First-principles data

| Crystal | Case | Method | Remark | Core-level Ti 2p3/2 binding energy (from the Fermi level, calibrated to one measured line) [eV] |
|---|---|---|---|---|
| (111)-oriented TiN with one NH on every N site of the next growth layer | surface Ti atom (bonded to 3 N, and to O of the adsorbate; 0.7 Å above the adsorbate-free surface's top heavy atom) beside adsorbed atomic O, areal coverage of 1.08 per square nanometer | r2SCAN ΔSCF on r2SCAN+rVV10 geometries | its lab check passed, but had no case like this; an idealized termination; its calibration, in a metal, may not carry over; a bond of the surface opens | 455.20 |